At the r²SCAN+rVV10//rev-vdW-DF2 level, the reaction Si3H8* → SiH3SiHSiH3* + H* on Ni/Si-terminated NiSi(111) precovered with 0.6 iPr-dad per nm² (1.54 nm² cell, iPr-dad: 1,4-diisopropyl-1,4-diazabutadiene) (remark: the same calculation in rev-vdW-DF2 missed its lab check on clean surfaces' barriers; getting through the layer probably has a higher barrier; no saddle, as the path falls straight to the products; the top lies below the separated reactants or products) shows an energy of the highest point on the proposed reaction path with respect to the isolated adsorbed products of 1.32 eV and a barrier along the proposed path, relative to the gas-phase reactant of -0.89 eV.